DFT results

Task: estimate the HISS result for YZrTiNi9 (R3m) (+1% biaxial strain in the (0001) plane).
Answer: density of states within about 0.4 eV of the Fermi energy 0.582 states/eV per atom

Q: What does PBEsol give for BaNiF6 (R-3m)?
A: The hole eff. mass (directional harmonic avg.) is 4.828 m_e.

Q: What does HSE06 give for MgSc<sub>4</sub>Ag<sub>2</sub>Zn (#166)?
A: The calculated E<sub>gap</sub> is 0.0 eV.

Task: estimate the SCAN result for SrO (#194) (+2% biaxial strain in the (11-20) plane, other dimensions held).
Answer: strong optical absorption onset E<sub>onset</sub> at 10 μm⁻¹ 4.123 eV, reflectance R at λ = 589 nm 10.81 %, 589 nm refractive index 1.980, extinction coefficient k at 589 nm 0.000, 193 nm refractive index 1.684 and extinction coefficient k at 193 nm 0.725
Experimentally, unstrained SrO (Fm-3m) has a refractive index of 1.87 (at 589.3 nm, 293 K).

Q: What does MACE-MPA-0 (machine-learned potential) give for Sc9Al3O2 (P-3m1)?
A: The wavenumber of the lowest-lying optical phonon at the Brillouin zone centre (negative if imaginary) is 75.27 cm^-1.

Task: estimate the HSE06+D3 result for C<sub>3</sub>H<sub>5</sub>NS<sub>2</sub> (#2) (at 1.5 GPa).
Answer: distance from sulfur to the furthest atom in its first coordination sphere 1.801 angstrom and (V − V<sub>0</sub>)/V<sub>0</sub> -10.06 %

Task: estimate the PET-MAD-S 1.6 (machine-learned potential) result for ZnHgSeTe (#156).
Answer: bulk modulus B 47 GPa

Q: What does r²SCAN give for PbCd<sub>2</sub>SnTe<sub>4</sub> (#47)?
A: The calculated E<sub>gap</sub> is 0.0 eV.